{"formula": "Zn2SnO4 (P4122) with H at 3.1×10²¹ cm⁻³ on 6.25% of O sites", "case": "ordered neutral dopants, site coordinated by 3 Zn + 1 Sn, undoped-host r2SCAN lattice, point symmetry 1, no SOC", "xc": "r2SCAN meta-GGA", "remark": "not checked against measurements; its carriers are neither clearly free nor bound", "ΔE on doping of the lowest split VBM level [eV]": -0.125, "VBM spectral weight (lowest split component) [%]": 24, "doping-induced shift of the second-lowest VBM-derived level [eV]": 0.029, "weight of the second-lowest split VBM level in the spectral function [%]": 50}
{"formula": "an O vacancy with added H near the interface of amorphous Al2O3 on amorphous SiO2", "case": "0.5 Å into the amorphous SiO2 from interface 1", "xc": "r2SCAN meta-GGA", "remark": "one site in one model; includes a wider rearrangement of the stack; an unsure charge correction; the same calculation in HSE06 missed its lab check", "E(+1/-1) − E_V, with E_V of amorphous Al2O3 [eV]": 3.36}
{"formula": "amorphous InGaZnO4 quenched at 3 K/ps", "case": "O atom (bonded to 1 In and 2 Ga; 3.00 Å from the defect) at an O vacancy holding one H (charge -1; as H on metal; the missing O was bonded to 1 In, 1 Ga and 1 Zn; nearest metals Ga at 1.6 Å, In at 1.9 Å, Zn at 1.9 Å, Ga at 3.2 Å and In at 3.5 Å)", "xc": "LAK on r²SCAN geometries", "remark": "such values missed their lab check; a learned potential made the glass; metals trap two of the electrons, and in HSE06 such forms are almost never as stable as charge +1; includes a lasting rearrangement of the glass", "¹⁷O QCC (C_Q) [MHz]": 5.12}
{"formula": "gas-phase CuCl(PF3) fragmenting into Cu(PF3) and atomic chlorine", "xc": "CCSD(T)//ωB97X-D3(BJ)", "remark": "not checked against measurements", "bond strength (BDE, 0 K) [eV]": 5.12}
{"formula": "amorphous mixed oxide of indium, gallium and zinc in the atomic proportions 3:1:1", "case": "In atom (bonded to 5 O and 1 H; to 5 O without the defect; 2.00 Å from the defect) at an O vacancy with one H 3.9 Å away (charge -1; as H on metal; the missing O was bonded to 2 In and 1 Zn; the metals nearest to the vacant site are Ga at 1.1 Å, Zn at 1.8 Å, Zn at 2.0 Å, In at 3.3 Å and Zn at 3.4 Å)", "xc": "HSE06 on r²SCAN geometries", "remark": "such values missed their lab check, which had only other elements; a learned potential made the glass; it may ionize in a larger cell; metals trap two of the electrons, and in HSE06 such forms are almost never as stable as charge +1; the sign means little, as η is near 1", "¹¹⁵In C_Q [MHz]": -140}
{"formula": "cleavage of the Si–O bond by aqueous H2F3⁻ in the Si(OH)F2-OSi(OH)3 cluster model of SiO2", "case": "associative alternative to the lowest reaction path identified, at 1 M etchant with 3 more explicit waters", "xc": "PBE0-D3(BJ)/SMD//B3LYP-D4", "remark": "this method missed its lab check", "largest free energy barrier at 25 °C measured from the reactants or any preceding minimum [kJ mol⁻¹]": 36.2}
{"formula": "cubic diamond (C)", "case": "Be_C center, charge 0, spin 1, about Cs symmetry, nucleus: C with 4 C at 1.53 to 1.55 Å, 2.41 Å from the atom with the most spin, mean of 6 alike", "xc": "r²SCAN on HSE06 geometries", "integrated spin magnetization in the atom's Voronoi volume [electrons]": 0.038}
{"formula": "HfSiO4", "sg": "I41/amd", "case": "Al_Si-F_O, charge -1, spin 1/2, about Cs symmetry, nucleus: O with 1 Si at 1.60 Å and 2 Hf at 2.14 to 2.18 Å, 2.14 Å from the atom with the most spin", "xc": "DD-PBE0 on HSE06 geometries", "remark": "this charge is never the stable one", "isotropic part of the ¹⁷O hyperfine tensor [MHz]": 8.20, "¹⁷O anisotropic hfi parameter (A∥ − a)/2 [MHz]": -2.28, "integrated spin magnetization in the atom's Voronoi volume [electrons]": 0.052}
{"formula": "bare (10-10)-oriented AlN surface", "case": "ordered monolayer of the amine C6H7N (R-NH2 → RNH2*, R = phenyl)", "xc": "rev-vdW-DF2", "remark": "this kind of calculation missed its lab check; at one density or more, protons moved, so the layer isn't quite the equation's product", "most stable coverage by energy per molecule (among 2.59, 3.24 and 4.32) [molecules/nm²]": 3.24}
{"formula": "surface step SiI3N(CH3)2* → N(CH3)2* + SiI3* on molybdenum/silicon-terminated tetragonal MoSi2(110)", "xc": "rev-vdW-DF2", "remark": "this method missed its lab check", "activation barrier relative to the adsorbed reactant [eV]": 1.08, "E_a,app (from the gas-phase reactant) [eV]": -1.80}
{"formula": "amorphous oxide of Ga and Zn in the atomic ratio 5:1", "case": "O atom (neighbours Ga at 1.83 Å (which has 4 O), Ga at 1.90 Å (4 O), Zn at 1.95 Å (4 O)), pristine, quenched model 7, 1 eV broadening, energies calibrated against the measured ZnO peak", "xc": "LAK with a full core hole on r²SCAN geometries", "remark": "such values missed their lab check; a learned potential made the glass", "oxygen K-edge photoabsorption onset (defined by σ reaching 0.25 Mb) [eV]": 532.65, "O K-edge XAS centroid (528–548 eV) [eV]": 538.74, "photon energy hν of the single maximum in the O K-edge photoabsorption cross-section [eV]": 537.7}
{"formula": "rearranged form of bare C54-TiSi2(001), after adsorbing 15.3 S per nm²", "case": "1.57 nm² surface cell", "xc": "r²SCAN+rVV10", "remark": "a rebuilt layer, which a real surface needn't reach", "⟨q_Bader⟩, added S, CN_Si = 2 [e]": -1.33, "mean S-Si bond length for added S bonded to 2 Si [Å]": 2.144}
{"formula": "S in place of one Ru atom 4.2 Å below the Al/Ru-terminated RuAl(110) surface", "xc": "BEEF-vdW on rescaled rev-vdW-DF2 geometries", "remark": "the same calculation in rev-vdW-DF2 missed its lab check on pure metals", "S_Ru defect formation energy with chemical potentials from gas-phase H2S minus H2 for S and the elemental solid for Ru [eV]": 1.61}
{"formula": "monoclinic ZrO2", "sg": "P21/c", "case": "Cr on Zr's site, charge -2, spin 2, about C1 symmetry, nucleus: O with 3 Zr at 2.06 to 2.18 Å, 2.8 Å from the atom with the most spin", "xc": "DD-PBE0 on HSE06 geometries", "isotropic part of the ¹⁷O hyperfine tensor [MHz]": -3.75, "¹⁷O anisotropic hfi parameter (A∥ − a)/2 [MHz]": -0.85, "quadrupolar coupling constant χ of oxygen-17 [MHz]": 0.79, "integrated spin magnetization in the atom's Voronoi volume [electrons]": 0.024}
{"formula": "In–O bond cleavage in In(OH)2(H2O)-OIn(OH)2(H2O) (In2O3 cluster model) by HF2⁻ and NH4⁺ in aqueous solution", "case": "pathway with the new ligand coordinating to the metal first, 3 additional explicit waters, preformed etchant complex at 1 mol/L", "xc": "ωB97M-V/C-PCM//B3LYP-D4", "remark": "this method missed its lab check; the metal has fewer neighbors than in many solids, so may react far more easily than its film; the metal may hold too few waters; ωB97M-V's barriers on metals are below measured ones; forms with a further bridge, which can be much lower, were left out", "free energy of activation ΔG_act (25 °C, max. rise from reactants or any prior minimum, even off-path) [kJ mol⁻¹]": 64.7, "common logarithm of the transition-state theory (TST) rate per bond per second with 1 molar pre-associated etchant at 25 °C": 1.5}
{"formula": "hexagonal La2O3", "case": "Fe_La center, net spin moment: 6 μB for charge +3, 7 μB for charge +2, metastable defect configuration for charge +3", "xc": "HISS", "remark": "the same atoms are lower as another defect; may be a broken-symmetry spin state", "mass-weighted displacement ΔQ between charge states +3 and +2 [amu^½ Å]": 4.92, "maximum atomic displacement between charge states +3 and +2 [Å]": 0.45}
{"formula": "fluorinated monoclinic HfO2(-111) surface with 18.3 F atoms per nm²", "case": "recoil ejection of O from the surface, O atom 1.84 Å below the topmost atom, with 3 O-Hf bonds to the surface, recoil along the outward surface normal, 1.31 nm² cell, 0 K", "xc": "r²SCAN molecular dynamics", "remark": "not checked against measurements; from the kinematics of one elastic head-on hit from behind, so not a sputtering threshold", "minimum He ion energy needed to transfer the threshold recoil energy [eV]": 17.3, "minimum Ne ion energy needed to transfer the threshold recoil energy [eV]": 11.2, "minimum Ar ion energy needed to transfer the threshold recoil energy [eV]": 13.6, "minimum Kr ion energy needed to transfer the threshold recoil energy [eV]": 20.6, "minimum Xe ion energy needed to transfer the threshold recoil energy [eV]": 28.6, "critical electron-beam energy for recoil ejection [keV]": 75.3}
{"formula": "amorphous-phase Ga2O3", "case": "Ga atom (bonded to 4 O; 3.58 Å from the defect) at an O vacancy holding one H (charge -1; as H on metal; the missing O was bonded to 3 Ga; nearest metals Ga at 1.7 Å, Ga at 1.7 Å, Ga at 2.0 Å, Ga at 3.3 Å and Ga at 3.3 Å)", "xc": "r2SCAN meta-GGA", "remark": "such values missed their lab check; a learned potential made the glass; metals trap two of the electrons; the sign means little, as η is near 1", "⁷¹Ga quadrupolar coupling constant C_Q [MHz]": 10.5, "η_Q": 0.97}
{"formula": "Li/P co-substituted AlN in the layered hexagonal phase, kept flat, with cation-site fractions of 16.7% and 16.7%, respectively", "case": "fully relaxed Al32Li8P8N48 supercell, one special quasi-random structure", "xc": "r²SCAN+rVV10", "effective coordination number of nitrogen": 3.8, "mean bond length around N [Å]": 1.858}
{"formula": "α-cristobalite SiO2(101) slab bearing 4.9 single silanols (≡Si-OH) per square nanometer of surface", "case": "band of the rock of CH3 bonded to Si (mixed with the antisymmetric Si-C stretch of CH3 bonded to Si; the 3rd highest in wavenumber of 3 such; 2 modes per cell) at the reacting site before the step O-SiMe3* + Sn(NMe2)4 → O-Sn(NMe2)3* + SiMe3(NMe2) (earlier: SiMe3(NMe2) binds at O-H and loses NMe2 as HNMe2), cell area 1.6 nm²", "xc": "r²SCAN+rVV10", "remark": "such values missed their lab check in r2SCAN+rVV10", "ω_harm (lowest mode of the band) [cm⁻¹]": 665, "highest harmonic frequency in the band [cm⁻¹]": 694}
{"formula": "bare GaN(10-10) surface with no adsorbates", "case": "band of the torsion of CH3 bonded to N (one mode per cell) at the reacting site after the step Hf(NMe2)4 → Hf(NMe2)3* + NMe2*, cell area 1.0 nm²", "xc": "rev-vdW-DF2", "remark": "the product may have lower forms", "vibrational frequency in the harmonic approximation [cm⁻¹]": 373}
{"formula": "HCOOH(a) → HCO(a) + OH(a) on fluorine-precovered molybdenum (321) at 10.8 F nm⁻²", "case": "surface cell area 1.11 nm²", "xc": "rev-vdW-DF2", "remark": "this method missed its lab check on clean surfaces' barriers", "activation barrier relative to the adsorbed reactant [eV]": 0.41, "ΔE_TS relative to the clean surface (gas-phase reference for both) [eV]": 1.29}
{"formula": "oxidation of the Ge–Ge bond in the germanium cluster model Ge(GeH3)(OH)F–GeH3 by HO2⁻ in aqueous solution", "case": "explicit solvation by 3 extra waters, 1 molar etchant, oxidation in more than one elementary step", "xc": "ωB97M-V/SMD//B3LYP-D4", "remark": "this method missed its lab check; the change with temperature is unreliable; probably too high, as this functional overestimates saddles with a long O-O bond; ωB97M-V's barriers for Ge and SiGe are far above those from measured etch rates", "largest free energy barrier at 80 °C measured from the reactants or any preceding minimum [kJ mol⁻¹]": 74.9, "log10 of the pseudo-first-order Eyring rate constant per bond in s⁻¹ at 80 °C and 1 mol/L etchant": 1.8}
{"formula": "C on S's site beside C on S's site in the same plane in free-standing monolayer 2H-WS2", "xc": "dielectric-dependent range-separated hybrid r²SCAN", "remark": "such values missed their lab check", "E(-/0) - E_VBM [eV]": 1.58, "E_CBM - E(-/0) [eV]": 1.35, "charge-state transition energy E(0/-1) on the absolute vacuum scale [eV]": -4.85}
{"formula": "Pb-doped β-Ga2O3 (C2/m, 4.17% of Ga sites substituted, 1.6×10²¹ cm⁻³)", "case": "neutral dopant in a periodic supercell, site coordinated by 6 O, undoped r2SCAN lattice parameters, C_s site symmetry, without SOC", "xc": "r2SCAN meta-GGA", "remark": "not checked against measurements; another form is close in energy, and other methods may prefer it; its carriers are neither clearly free nor bound", "calculated mean energy of the majority-spin in-gap impurity band above the valence band maximum [eV]": 2.31, "calculated bottom of the majority-spin impurity band in the band gap, measured from the valence band maximum [eV]": 1.92, "calculated top of the spin-up (majority) in-gap impurity band, referenced to the valence band top [eV]": 2.41, "proportion of majority-spin in-gap impurity band states occupied by electrons [%]": 98, "Pb site-projected character of the majority-spin impurity band (IB) within the bandgap [%]": 37, "percentage of the dopant-induced majority-spin band in the gap residing on the atoms next to lead [%]": 49}
{"formula": "rearranged form of amorphous Si3N4 with NH2 and NH, then modified (added HF: 5.2 per nm²)", "case": "recoil ejection of SiF(NH2)2 from the surface, kick along the outward normal to the group SiF(NH2)2 as a whole, which has 1 Si-N bond to the surface and whose Si lies 1.87 Å below the highest atom, 1.16 nm² cell at 0 K", "xc": "r2SCAN meta-GGA", "remark": "not checked against measurements; a learned potential made the glass", "neutral SiF(NH2)2 removal energy at frozen geometry [eV]": 5.51}
{"formula": "surface-fluorinated rutile-type SnO2(110) with an areal F density of 9.3 nm⁻²", "case": "reaction Sn* + 4 F* + CH3SH(g) → Sn vacancy + SnF3(SCH3)(g) + HF(g) at a top Sn atom (originally bonded to 5 O and 1 F), 1.29 nm² surface cell", "xc": "rev-vdW-DF2//r²SCAN+rVV10", "remark": "r2SCAN+rVV10 missed its lab check on which materials etch; sensitive to the slab's thickness", "overall reaction energy per atom removed [eV]": 4.29}
{"formula": "dissociation of adsorbed HI into adsorbed H and I on Ru(0001) with 11.8 preadsorbed O atoms per nm²", "case": "surface cell area 1.02 nm²", "xc": "RPBE//rev-vdW-DF2", "remark": "the saddle is mainly another motion than the bond's breaking; the reactant is unbound in this method, so this means little", "activation barrier relative to the adsorbed reactant [eV]": 0.24}
{"formula": "Si vacancy near the Si4O5N2/Si(001) interface", "case": "7.7 Å into the Si from interface 1, Si coordination 4", "xc": "HSE06 hybrid DFT", "remark": "one site in one model; a nearby site is lower; a lower state of another sort isn't counted; a broken-symmetry spin state; this method missed its lab check", "vertical transition level relative to the Si valence band maximum, q = +1 → 0 [eV]": 0.26, "relaxation energy after the vertical transition from charge +1 to 0 [eV]": 0.18, "vertical transition level relative to the Si valence band maximum, q = 0 → +1 [eV]": -0.07, "relaxation energy after the vertical transition from charge 0 to +1 [eV]": 0.15, "mass-weighted displacement ΔQ between charge states +1 and 0 [amu^½ Å]": 2.0}
{"formula": "Zn_Sc at the Σ5 (310)[001] STGB in L1₂ Al3Sc", "case": "Sc-site substitution at the site of greatest compression, GB area per solute 1.06 nm²", "xc": "r2SCAN meta-GGA", "remark": "not checked against measurements", "solute binding energy relative to a substitutional site in bulk Al3Sc, negative if bound [eV]": -0.07}
{"formula": "NaTaO3 (perovskite)", "case": "(111)-oriented film under +2% biaxial strain, space group P21/c, pseudocubic setting with a ≤ b ≤ c", "xc": "DFT (PBEsol)", "remark": "the same calculation in r2SCAN+rVV10 missed its lab check; r2SCAN+rVV10 missed a lab check of how strain shifts anatase's soft mode; the soft mode is very sensitive to the pseudopotentials", "wavenumber of the soft transverse optical phonon polarised along a [cm⁻¹]": 46, "soft TO mode frequency for E ∥ b [cm⁻¹]": 46, "ω_soft (E ∥ c) [cm⁻¹]": 45, "Δε_soft/ε_ion along a": 0.53, "Δε_soft/ε_ion along b": 0.53, "soft-mode fraction of the ionic dielectric constant along c": 0.93}
{"formula": "HfZrO4", "sg": "Pc", "case": "Si_Hf-Si_Hf, polar orthorhombic phase, Hf and Zr in alternate (001) planes, charge +1, spin 1/2, about C1 symmetry, nucleus: O with 1 Si at 1.65 Å and 2 Zr at 2.18 to 2.34 Å, 2.56 Å from the atom with the most spin", "xc": "DD-PBE0 on HSE06 geometries", "remark": "a lower, rearranged state exists", "isotropic part of the ¹⁷O hyperfine tensor [MHz]": -14.5, "¹⁷O anisotropic hfi parameter (A∥ − a)/2 [MHz]": -9.74, "quadrupolar coupling constant χ of oxygen-17 [MHz]": -4.24, "integrated spin magnetization in the atom's Voronoi volume [electrons]": 0.055}